{"formula": "Al3 Ga1 In1 Sb5", "sg": "No. 8", "xc": "r2SCAN", "remark": "doubtful", "electron effective mass m* [m₀]": 0.17}
{"formula": "lead sulphide (PbS)", "case": "nanosheet", "xc": "PBEsol", "electron effective mass m* [m₀]": 0.15}
{"formula": "ordered In0.5Ga0.5S", "sg": "No. 160", "case": "nanosheet, 1 monolayer", "xc": "PBEsol", "electron effective mass m* [m₀]": 0.21}
{"formula": "CsRb3O4", "sg": "C2", "xc": "PBEsol", "electron effective mass m* [m₀]": 0.62}
{"formula": "Cs1 H6 K1 Mn1", "sg": "No. 216", "xc": "PBEsol", "electron effective mass m* [m₀]": 2.91}
{"formula": "Ca2 Mo1 O8 W1", "sg": "No. 82", "xc": "r2SCAN", "remark": "doubtful", "electron effective mass m* [m₀]": 4.75}
{"formula": "alpha-GeSe", "sg": "Pnma", "case": "sheet, 3 layers", "xc": "SCAN", "remark": "doubtful", "electron effective mass m* [m₀]": 2.01}
{"formula": "K1 O1 S1 Y1", "sg": "No. 10", "xc": "PBEsol", "electron effective mass m* [m₀]": 0.49}